DFT results

r2SCAN gives MgLa12Al3 (P4/mmm) a length of lattice vector a of 5.025 Å and a cell length c of 20.06 Å.
HSE06 predicts that BeHgS2 (Pmn2_1) has a length of lattice vector a of 3.714 Å, a unit-cell parameter b of 7.698 Å, a cell length c of 5.367 Å, a crystallographic density Dx of 5.923 g/cm3, a mean distance to the closest neighbouring atom of 2.196 Å and a closest atom–atom distance of 2.076 Å.
PBEsol predicts that titanium incorporated on the hafnium sublattice (TiHf) in Hf2CoAl8 (P4/mmm) (substitution level 1/8) has a length of lattice vector a of 4.060 Å, a cell length c of 10.62 Å, an average distance from the impurity site to the 12 nearest atoms of 2.833 Å and a volume change per atom of -0.654 %.
r2SCAN predicts that aluminum incorporated on the copper sublattice (AlCu) in Cu6MnO8 (I4/mmm) (substitution level 1/12) has a length of lattice vector a of 6.418 Å, a cell length c of 9.045 Å, an average distance from the impurity site to the 4 nearest atoms of 1.784 Å and a volume change per atom of 0.531 %.
r2SCAN gives LaPd2Ga (R-3m) a length of lattice vector a of 4.414 Å and a cell length c of 14.74 Å.
r²SCAN+D3(BJ) gives ZrCl2I2 (P2/c) a length of lattice vector a of 6.439 Å, a unit-cell parameter b of 8.889 Å and a cell length c of 6.231 Å.
PBEsol predicts that gold incorporated on the zinc sublattice (AuZn) in Cd3ZnO4 (Pmn2_1) (substitution level 1/4) has a length of lattice vector a of 7.187 Å, a unit-cell parameter b of 6.090 Å, a cell length c of 5.494 Å, an average distance from the impurity site to the 4 nearest atoms of 2.216 Å and a volume change per atom of 0.980 %.
r2SCAN predicts that Al5PSb4 (I-4) has a length of lattice vector a of 9.530 Å and a cell length c of 6.032 Å.
r2SCAN predicts that GaAl5Sb6 (Pmm2) has a length of lattice vector a of 4.370 Å, a unit-cell parameter b of 13.11 Å and a cell length c of 6.167 Å.
r2SCAN gives HfNiAl5 (P4/mmm) a length of lattice vector a of 4.097 Å and a cell length c of 6.635 Å.
r²SCAN+D3(BJ) predicts that OsO2Cl2 (I4/mmm) has a length of lattice vector a of 3.692 Å, a cell length c of 14.08 Å, a crystallographic density Dx of 5.071 g/cm3, a mean distance to the closest neighbouring atom of 2.035 Å and an avg. interlayer spacing of 7.041 Å.
r2SCAN gives lithium incorporated on the zinc sublattice (LiZn) in MgZnSn (Cmc2_1) (substitution level 1/8) a length of lattice vector a of 4.473 Å, a unit-cell parameter b of 7.731 Å, a cell length c of 7.306 Å, an average distance from the impurity site to the 7 nearest atoms of 2.788 Å and a volume change per atom of -0.354 %.
r2SCAN predicts that aluminum incorporated on the germanium sublattice (AlGe) in HfGe (Fm-3m) (substitution level 1/16) has a length of lattice vector a of 5.421 Å, an average distance from the impurity site to the 6 nearest atoms of 2.755 Å and a volume change per atom of 0.220 %.
r2SCAN predicts that arsenic incorporated on the tellurium sublattice (AsTe) (site 1 of 4) in Cd3STe2 (P1) (substitution level 1/8) (remark: doubtful: the k-mesh, or the interpolation on it, may be too coarse) has a length of lattice vector a of 4.385 Å, a unit-cell parameter b of 7.763 Å and a cell length c of 11.81 Å.
r2SCAN gives SrPdNiAl5 (Imm2) a length of lattice vector a of 4.051 Å, a unit-cell parameter b of 7.238 Å, a cell length c of 9.904 Å, a crystallographic density Dx of 4.433 g/cm3, a mean distance to the closest neighbouring atom of 2.517 Å and a closest atom–atom distance of 2.266 Å.
r2SCAN gives lithium incorporated on the nickel sublattice (LiNi) in RuRh2NiAl4 (Amm2) (substitution level 1/4) a length of lattice vector a of 4.178 Å, a unit-cell parameter b of 5.955 Å, a cell length c of 8.341 Å, an average distance from the impurity site to the 8 nearest atoms of 2.595 Å and a volume change per atom of 0.817 %.
r2SCAN gives Hg substituting for Ag in Mg3La4Ag (P4/mmm) (1 in 4) a length of lattice vector a of 3.960 Å, a cell length c of 15.61 Å, an average distance from the impurity site to the 8 nearest atoms of 3.363 Å and a volume change per atom of 0.426 %.
As measured, RbMo3S3 (P63/m) has a = 8.959, c = 4.411 Å (Tl2Mo6Se6 type, powder, X-ray diffraction). r2SCAN predicts that RbMo3S3 (P6_3/m) has a length of lattice vector a of 9.100 Å and a cell length c of 4.425 Å.
PBEsol gives germanium incorporated on the aluminum sublattice (GeAl) (next to 2 Al, 8 Cu and 2 Ti) in TiNiCu4Al2 (Pmmm) (biaxial ε∥ = +1% on (010) ≡ {100}_tet, 12.5% Ge) a length of lattice vector a of 3.491 Å, a unit-cell parameter b of 5.277 Å, a cell length c of 5.533 Å, an average distance from the impurity site to the 12 nearest atoms of 2.656 Å and a volume change per atom of 0.316 %.
PBEsol predicts that a (001) film of CaIn2Ir4Sn4 (about 14 Å thick (on the ordered crystal's own axes)) has a length of lattice vector a of 6.955 Å, a mean distance to the closest neighbouring atom of 2.666 Å and a geometric thickness (center to center of the outermost atoms) of 13.77 Å.
r2SCAN predicts that Cl substituting for O in Ca6Mg2O (Fm-3m) (1 in 4) has a length of lattice vector a of 10.35 Å, an average distance from the impurity site to the 6 nearest atoms of 2.791 Å and a volume change per atom of 3.340 %.
r2SCAN predicts that BaSrPd2Zn2 (P-3m1) has a length of lattice vector a of 4.427 Å and a cell length c of 8.949 Å.
r2SCAN gives manganese incorporated on the niobium sublattice (MnNb) in Nb3Rh (Pm-3n) (substitution level 1/24) a length of lattice vector a of 5.134 Å, an average distance from the impurity site to the 14 nearest atoms of 2.966 Å and a volume change per atom of -0.832 %.
r2SCAN gives Ti substituting for V in VW (Pm-3m) (1 in 16) a length of lattice vector a of 3.072 Å, an average distance from the impurity site to the 8 nearest atoms of 2.696 Å and a volume change per atom of 0.607 %.